Computed values

Crystal, Space group, System, Method, Remark, Result
Mg2AsPO7, Cm, holes, HSE06 with spin–orbit coupling, -, highest power factor over relaxation time (300 K) 8.9 ×10¹⁰ W/(m K² s); highest power factor over relaxation time (600 K) 14 ×10¹⁰ W/(m K² s); highest power factor over relaxation time (900 K) 16 ×10¹⁰ W/(m K² s)
AlNb3O24P6, R3, electrons in the conduction band, HSE06 with spin–orbit coupling, "The electrons are so heavy that they may hop rather than move in bands, which the calculation assumes", highest power factor over relaxation time (300 K) 5.5 ×10¹⁰ W/(m K² s); highest power factor over relaxation time (600 K) 5.7 ×10¹⁰ W/(m K² s); highest power factor over relaxation time (900 K) 5.7 ×10¹⁰ W/(m K² s)
CaLaCuSe2S, Cmcm, electrons, r2SCAN with spin–orbit coupling, -, highest power factor over relaxation time (300 K) 4.6 ×10¹⁰ W/(m K² s); highest power factor over relaxation time (600 K) 12 ×10¹⁰ W/(m K² s); highest power factor over relaxation time (900 K) 21 ×10¹⁰ W/(m K² s)
Cd4HgSe5, R3m, holes in the valence band, HSE06 with spin–orbit coupling, -, "highest power factor over relaxation time (with a coefficient of at least 100 microvolt per K, 300 K) 2.8 ×10¹⁰ W/(m K² s); highest power factor over relaxation time (with a coefficient of at least 100 microvolt per K, 600 K) 9.0 ×10¹⁰ W/(m K² s)"
CsCu3O2, P-3m1, electrons in the conduction band, HSE06 with spin–orbit coupling, -, "highest power factor over relaxation time (with a coefficient of at least 100 microvolt per K, 300 K) 16 ×10¹⁰ W/(m K² s)"
BaGeZn, P63/mmc, holes in the valence band, HSE06 with spin–orbit coupling, -, highest power factor over relaxation time (300 K) 0.91 ×10¹⁰ W/(m K² s); highest power factor over relaxation time (600 K) 4.4 ×10¹⁰ W/(m K² s); highest power factor over relaxation time (900 K) 10 ×10¹⁰ W/(m K² s)
Al2S5Zn2, P21, electrons in the conduction band, HSE06 with spin–orbit coupling, -, "highest power factor over relaxation time (with a coefficient of at least 100 microvolt per K, 300 K) 2.1 ×10¹⁰ W/(m K² s)"
Cl4CuGa, P-42c, electrons in the conduction band, HSE06 with spin–orbit coupling, -, highest power factor over relaxation time (300 K) 2.8 ×10¹⁰ W/(m K² s); highest power factor over relaxation time (600 K) 7.6 ×10¹⁰ W/(m K² s); highest power factor over relaxation time (900 K) 13 ×10¹⁰ W/(m K² s)
O6SrTeZr, P-31c, holes in the valence band, r2SCAN with spin–orbit coupling, -, highest power factor over relaxation time (300 K) 11 ×10¹⁰ W/(m K² s); highest power factor over relaxation time (600 K) 14 ×10¹⁰ W/(m K² s); highest power factor over relaxation time (900 K) 15 ×10¹⁰ W/(m K² s)
B4Bi2O10Sr, P-1, holes in the valence band, r2SCAN with spin–orbit coupling, -, highest power factor over relaxation time (300 K) 10 ×10¹⁰ W/(m K² s); highest power factor over relaxation time (600 K) 9.5 ×10¹⁰ W/(m K² s); highest power factor over relaxation time (900 K) 9.9 ×10¹⁰ W/(m K² s)
Na4OI2, I4/mmm, holes, HSE06 with spin–orbit coupling, -, highest power factor over relaxation time (300 K) 8.4 ×10¹⁰ W/(m K² s); highest power factor over relaxation time (600 K) 17 ×10¹⁰ W/(m K² s); highest power factor over relaxation time (900 K) 18 ×10¹⁰ W/(m K² s)
ε-InSe, -, electrons in the conduction band, HSE06 with spin–orbit coupling, -, "highest power factor over relaxation time (with a coefficient of at least 100 microvolt per K, 900 K) 6.9 ×10¹⁰ W/(m K² s)"
alpha-Al2O3, R-3c, holes, HSE06 with spin–orbit coupling, -, highest power factor over relaxation time (300 K) 24 ×10¹⁰ W/(m K² s); highest power factor over relaxation time (600 K) 49 ×10¹⁰ W/(m K² s); highest power factor over relaxation time (900 K) 63 ×10¹⁰ W/(m K² s)
InSSb, C2/m, electrons in the conduction band, HSE06 with spin–orbit coupling, -, highest power factor over relaxation time (300 K) 9.6 ×10¹⁰ W/(m K² s); highest power factor over relaxation time (600 K) 30 ×10¹⁰ W/(m K² s); highest power factor over relaxation time (900 K) 52 ×10¹⁰ W/(m K² s)
GaAlP2, I-42d, electrons, r2SCAN with spin–orbit coupling, -, highest power factor over relaxation time (300 K) 11 ×10¹⁰ W/(m K² s); highest power factor over relaxation time (600 K) 32 ×10¹⁰ W/(m K² s); highest power factor over relaxation time (900 K) 67 ×10¹⁰ W/(m K² s)
B2S6Sr3, C2/c, holes in the valence band, HSE06 with spin–orbit coupling, -, highest power factor over relaxation time (300 K) 14 ×10¹⁰ W/(m K² s); highest power factor over relaxation time (600 K) 23 ×10¹⁰ W/(m K² s); highest power factor over relaxation time (900 K) 31 ×10¹⁰ W/(m K² s)
high-temperature clinoenstatite (MgSiO3), C2/c, electrons, r2SCAN with spin–orbit coupling, -, highest power factor over relaxation time (300 K) 2.8 ×10¹⁰ W/(m K² s); highest power factor over relaxation time (600 K) 7.7 ×10¹⁰ W/(m K² s); highest power factor over relaxation time (900 K) 14 ×10¹⁰ W/(m K² s)
DyIS, Pmmn, electrons in the conduction band, r2SCAN with spin–orbit coupling, -, highest power factor over relaxation time (300 K) 28 ×10¹⁰ W/(m K² s); highest power factor over relaxation time (600 K) 60 ×10¹⁰ W/(m K² s); highest power factor over relaxation time (900 K) 83 ×10¹⁰ W/(m K² s)
Ba6S2Se3Te, C2/m, electrons in the conduction band, r2SCAN with spin–orbit coupling, -, highest power factor over relaxation time (300 K) 11 ×10¹⁰ W/(m K² s); highest power factor over relaxation time (600 K) 28 ×10¹⁰ W/(m K² s); highest power factor over relaxation time (900 K) 49 ×10¹⁰ W/(m K² s)
NaZn2(HPO4)(PO4), P-1, holes, r2SCAN with spin–orbit coupling, "The holes are so heavy that they may hop rather than move in bands, which the calculation assumes", highest power factor over relaxation time (300 K) 6.0 ×10¹⁰ W/(m K² s); highest power factor over relaxation time (600 K) 6.6 ×10¹⁰ W/(m K² s); highest power factor over relaxation time (900 K) 6.9 ×10¹⁰ W/(m K² s)
orthorhombic Ag2SO4, Fddd, electrons, HSE06 with spin–orbit coupling, -, highest power factor over relaxation time (300 K) 2.9 ×10¹⁰ W/(m K² s); highest power factor over relaxation time (600 K) 8.1 ×10¹⁰ W/(m K² s); highest power factor over relaxation time (900 K) 15 ×10¹⁰ W/(m K² s)
Sr2WO5, C2/c, electrons, HSE06 with spin–orbit coupling, -, "highest power factor over relaxation time (with a coefficient of at least 100 microvolt per K, 300 K) 5.0 ×10¹⁰ W/(m K² s)"
F2OZr, Pca21, holes in the valence band, HSE06 with spin–orbit coupling, -, highest power factor over relaxation time (300 K) 9.5 ×10¹⁰ W/(m K² s); highest power factor over relaxation time (600 K) 27 ×10¹⁰ W/(m K² s); highest power factor over relaxation time (900 K) 39 ×10¹⁰ W/(m K² s)
CuGeTm, P63/mmc, electrons in the conduction band, HSE06, -, highest power factor over relaxation time (300 K) 2.7 ×10¹⁰ W/(m K² s); highest power factor over relaxation time (600 K) 11 ×10¹⁰ W/(m K² s); highest power factor over relaxation time (900 K) 22 ×10¹⁰ W/(m K² s)